Simulation summary

Formula	Symmetry	Case	Method	Remark	ΔE_sub [eV]
η-carbide-type Ti4Ni2O	-	Cu(Ni), 1/8 substitution	BEEF-vdW	doubtful: it includes the strain energy of another functional's geometry	0.65
Ba3Fe2ZnO9	P-3m1	K(Ba) (site 1 of 2), 1/6 substitution	PBEsol	doubtful: two programs disagree under PBEsol	4.52
Ti3Hf2C2N3	R-3m	W(Hf), 1/8 substitution	PET-OMat-S (machine-learned potential)	-	2.65
MgLaSc2Pd4	R-3m	Ti(Sc), 1/8 substitution	PBEsol	-	0.87
CaLaBi6	P4/mmm	In substituting for Bi (next to 8 Bi and 4 Ca), 1 in 24	TM	doubtful: it includes the strain energy of another functional's geometry	0.09
Sr5Cu3	Fmmm	Pd substituting for Cu (8-fold site), 1 in 12	PET-OMat-S (machine-learned potential)	-	-1.28
TiCoCu	P4/nmm	Zn substituting for Cu, 1 in 8	PBEsol	doubtful	-0.22
hexagonal Nb5Si3	-	Sc(Nb) (8-fold site), 1/20 substitution	PBEsol	-	0.33
ordered MgGa4.5Al0.5	P4/mmm	Si(Ga) (site 1 of 4), 1/18 substitution	PET-MAD-S 1.6 (machine-learned potential)	-	0.69
Ta4Nb4AsP7	Cm	Hf substituting for Ta (site 2 of 4), 1 in 8	r2SCAN	-	-0.35
BaCu2P4	Fddd	As(P), 1/24 substitution	PBEsol	-	0.35
Sc4Rh2PtGa	R-3m	Zn(Ga), 1/4 substitution	r2SCAN	-	0.40
MgCu2SiSe4	Pmn21	Au substituting for Cu, 1 in 8	r2SCAN	-	0.71
U2PN2	P-3m1	Sb(P), 1/6 substitution	LDA	doubtful: it includes the strain energy of another functional's geometry	1.96
SrAu2ZnSn	I-4m2	Al(Zn), 1/5 substitution	r2SCAN+rVV10	doubtful: it includes the strain energy of another functional's geometry	-0.30
Ba2BiNbO6	C2/m	Sn(Bi), 1/4 substitution	r2SCAN+SOC	-	-0.50
Y4Sb3Bi	Pm-3m	Se substituting for Bi, 1 in 4	MACE-MPA-0 (machine-learned potential)	-	-2.01
β-Lu2Si2O7	-	La(Lu), 1/6 substitution	r2SCAN+D3(BJ)	-	0.21
AlB2-type TiB2	P6/mmm	Se substituting for B, 1 in 16	HSE06	doubtful: it includes the strain energy of another functional's geometry	7.20
ordered AlP0.25As0.75	I-42m	Sb(P), 1/5 substitution	r2SCAN	-	1.23
full-Heusler Co2FeAl	-	W(Al), 1/8 substitution	LDA	-	2.01
Pt2Ge	P31m	W(Pt) (11-fold site), 1/18 substitution	MACE-MPA-0 (machine-learned potential)	-	1.61
CoTl2GeO6	R3	Si substituting for Tl (site 2 of 2), 1 in 8	PBEsol	-	-4.18
chalcopyrite CuAlSe2	-	Pd(Al), 1/10 substitution	r2SCAN	-	2.79